1. Sn4Ge4SeS3Te4 (Cm, #8): hybrid DFT (HSE06) (remark: doubtful: it includes the strain energy of another functional's geometry) enthalpy of mixing ΔH_mix from the Pm end members SnGeSTe and SnGeSeTe 2.681 meV atom⁻¹